PdGaGe [F-43m] was studied in r2SCAN with the coupling to phonons, where its r2SCAN Sommerfeld coefficient equals 3.63 mJ/(mol K²).
the Lu-Au compound LuAu<sub>2</sub> [I4/mmm] was studied in r2SCAN with the coupling to phonons, where its r2SCAN Sommerfeld coefficient equals 2.59 mJ/(mol K²).
Tl<sub>2</sub>CoPt<sub>3</sub>Se<sub>6</sub> (thallium cobalt platinum selenide) [P-3m1] was studied in r2SCAN with the coupling to phonons, where its r2SCAN Sommerfeld coefficient equals 11.96 mJ/(mol K²).
Within r2SCAN with the coupling to phonons, the La-Dy-Al-Sn compound La<sub>10</sub>Dy<sub>2</sub>Al<sub>3</sub>Sn [Pm] is found to have a r2SCAN Sommerfeld coefficient of 107.42 mJ/(mol K²).
Within r2SCAN with the coupling to phonons, HfZnAl [Imma] is found to have a r2SCAN Sommerfeld coefficient of 5.39 mJ/(mol K²).
Within r2SCAN with the coupling to phonons, NaSrRh<sub>4</sub>B<sub>4</sub> (sodium strontium rhodium boride) [F222] is found to have a r2SCAN Sommerfeld coefficient of 5.87 mJ/(mol K²).
Within r2SCAN with the coupling to phonons, YC4 [Cmcm] is found to have a r2SCAN Sommerfeld coefficient of 1.77 mJ/(mol K²).
SrAl<sub>2</sub>Si<sub>2</sub> (strontium aluminum silicide) [I4/mmm] was studied in r2SCAN with the coupling to phonons, where its r2SCAN Sommerfeld coefficient equals 2.14 mJ/(mol K²).